Simulation summary

According to GGA-PBEsol, the ZnCsAs(010) surface (space group C2/m) (10.4 Å thick) has an E_vac − E_VBM of 3.57 eV.

At the r²SCAN level, the (100) surface of TaNbWSi6 (space group Fmm2) (9.2 Å film) shows a mean nearest-neighbour (NN) spacing of 2.573 Å, a distance between the top and bottom atomic planes of the slab of 7.076 Å and a smallest interatomic separation of 2.479 Å.

According to r²SCAN, substitutional arsenic on the bismuth site (site 2 of 2) in V2Bi4O11 (space group P-1) (1 in every 8 substituted) has a computed largest eigenvalue gap in the neighborhood of the Fermi level of 2.497 eV and a computed HOMO-LUMO gap of 2.497 eV.

At the r²SCAN level, a neutral barium vacancy in barium stannate (BaSnO3) (space group R-3) (40-atom simulation cell, with respect to the elemental phases) shows an E_form of 8.37 eV.

At the SCAN+rVV10 level, a sheet of PbCdI4 (space group C2/m) (1 layer) shows an electron affinity (EA) of 3.78 eV.

At the r²SCAN level, the (100) surface plane of ruthenium dioxide (RuO2) (space group P42/mnm) (8.9 Å thick) shows a vacuum work function of 5.79 eV. In the lab, RuO2 (P42/mnm) shows a work function of 5 eV.

At the HSE level, the Cu2BaSb2Se6(010) surface (space group P-1) (20.4 Å thick) shows an E_vac − E_VBM of 5.81 eV.

At the r²SCAN level, a thin film exposing the (100) face of AlZn2Cu5 (~7 Å thick ({110} of the parent tetragonal lattice)) shows a computed band gap Eg of 0.00 eV.

According to HSE03, the Pd2ZrSb(10-10) surface (space group P63/mmc) (11.5 Å thick) has a vacuum work function of 3.80 eV.

At the HSE level, LaTaO4 (space group Cmc21) shows a computed band gap Eg of 5.05 eV.

According to HSE, a neutral Zr vacancy (site 1 of 2) in Zr4NbC5 (space group R-3m) (30-atom cell, from the pure elements) (remark: doubtful: it includes the strain energy of another functional's geometry) has an E_form of 9.10 eV.

According to rVV10, a 2D form of HgNO3I (space group Pnma) (1-layer-thick film) has a cleavage energy of 0.28 J/m^2.

At the MACE-MPA-0 (machine-learned potential) level, substitutional gadolinium on the zirconium site in AlB2-type zirconium diboride (1 in every 8 substituted) shows a substitution energy of 1.86 eV.

According to HISS, substitutional sodium on the silver site (site 1 of 3) in SnAg2Se3 (space group Fdd2) (1 in every 8 substituted) (remark: doubtful) has a computed largest eigenvalue gap in the neighborhood of the Fermi level of 0.853 eV. In experiments on undoped SnAg2Se3 (phase not stated), the band gap is 0.81 eV (293 K, photoelectric measurements).

At the WC level, SnInAu (space group Cm) shows a density of states N(E) averaged over approximately EF ± 0.4 eV of 0.387 states/eV per atom.

At the HSE level, the (001) surface of Al2MoO6 (space group P42/mnm) (17.1 Å film) shows an E_vac − E_VBM of 6.14 eV.

At the BEEF-vdW level, a neutral scandium vacancy in Os7Sc4Ge6 (space group Im-3m) (34 atoms/cell) shows a density of states N(E) averaged over approximately EF ± 0.4 eV of 0.758 states/eV per atom.

At the PBEsol+SOC level, the (10-10) surface of NbCo (space group P63/mmc) (4.3 Å film) shows a surface energy per unit area of 2.98 J/m^2.

According to GGA-PBEsol, Bi substituting for Sb (site 3 of 5) in In2Ga4AsSb5 (space group P3m1) (1 in 15) has a substitution energy of 0.39 eV.

At the SevenNet-l3i5 (machine-learned potential) level, a neutral Ti vacancy in TiMnTe4 (space group P-3m1) (24-atom cell, from the pure elements) (remark: doubtful: it includes the strain energy of another functional's geometry) shows an E_form of 2.88 eV.

According to GGA-PBEsol, substitutional manganese on the iron site in Ni2PdFeN (space group P4/mmm) (1 in every 6 substituted) has a substitution energy of -0.28 eV.

At the mBEEF level, substitutional magnesium on the lithium site in layered RhLiO2 (1 in every 13 substituted) (remark: doubtful: it includes the strain energy of another functional's geometry) shows a substitution energy of 0.63 eV.

At the SevenNet-0 (machine-learned potential) level, substitutional silicon on the germanium site in PdPt2Ge (space group Fmmm) (1 in every 8 substituted) shows a substitution energy of -0.61 eV.

At the r²SCAN level, a neutral phosphorus vacancy (next to 2 Ga and 2 In) in ordered In0.75Ga0.25P (space group I212121) (32-atom simulation cell, with respect to the elemental phases) (remark: doubtful: it includes the strain energy of another functional's geometry) shows an E_form of 2.89 eV.

At the LDA level, the Ag2CaGe2(100) surface (space group I4/mmm) (8.6 Å thick) shows a vacuum work function of 4.21 eV.

According to r²SCAN, Sn substituting for Al (site 2 of 2) in InAlO3 (space group R3) (1 in 8) has a substitution energy of 5.52 eV.

According to GGA-PBEsol, IrCs4O4 (space group C2/m) has a mean atomic volume of 23.8 Å^3/atom.

At the LDA level, neutral antisite barium on the strontium sublattice in ordered Ba0.5Sr0.25Ca0.25 (space group F-43m) (32-atom simulation cell, with respect to the elemental phases) shows an E_form of 0.02 eV.

According to rev-vdW-DF2, hafnium ditelluride (HfTe2) (space group P-3m1) ((0001) biaxial strain, ε∥ = -2.4%) has a length of lattice vector a of 3.841 Å and a lattice parameter c of 6.782 Å. Experimentally, unstrained HfTe2 (hexagonal, P-3m1) has a = 3.95, c = 6.66 Å.

At the r²SCAN level, the (100) surface of HfCoSi (space group P4/nmm) (7.4 Å film) shows a mean nearest-neighbour (NN) spacing of 2.394 Å, a distance between the top and bottom atomic planes of the slab of 5.828 Å and a smallest interatomic separation of 2.254 Å.

At the BEEF-vdW level, the Cu4PtCo(11-20) surface (space group P-3m1) (7.8 Å thick) shows a computed band gap Eg of 0.00 eV.

At the MS0 level, GaHf5Sb3 (space group P63/mcm) shows a density of states N(E) averaged over approximately EF ± 0.4 eV of 0.402 states/eV per atom.